Computed values

Crystal	Theory	Remark	0 K thermochemical threshold energy [eV]
dissociation of an isolated GeCl3I molecule into GeCl2I and Cl⁻ upon capture of a free electron	PBE0-D3(BJ)//ωB97X-D3(BJ)	not checked against measurements	0.08